Computed values

Within AM05, monoclinic NbO₆SnTa in #5 (remark: doubtful: it includes the strain energy of another functional's geometry) is found to have an enthalpy of mixing ΔH_mix from the C2/c end members Ta₂SnO₆ and Nb₂SnO₆ of 0.436 meV per atom.